DFT results

Q: What does r²SCAN+rVV10 give for a surface Hf atom (bonded to 6 O; 1.5 Å below the adsorbate-free surface's top heavy atom) beside the adsorbed product of the step O-H* + (O)2Hf(C5H5)(NMe2)* → (O)3Hf(C5H5)* + HNMe2 (earlier: HfCp(NMe2)3 binds at O-H and loses NMe2 as HNMe2, then the grafted group loses NMe2 as HNMe2 to another O-H) on hydroxylated monoclinic HfO2(-111), with 2.3 terminal OH and 2.3 bridging OH per nm² (coverage 0.76 per nm²) (remark: the product may have lower forms)?
A: The distance from Hf to its nearest bonded O neighbour is 2.02 Å and the distance from Hf to its farthest bonded O neighbor is 2.28 Å.